{"compound": "ZnS", "space_group": "P3m1, No. 156", "system": "[1-100] axis strained uniaxially by +0.8%", "method": "DFT (PBEsol)", "energy relative to the unstrained cell [meV/atom]": 0.291, "uniaxial stress, positive in tension [GPa]": 0.847}
{"compound": "NbSi3C2Ge2", "space_group": "Amm2", "method": "DFT (PBE)", "density of states within about 0.2 eV of the Fermi level [states/eV per atom]": 0.331}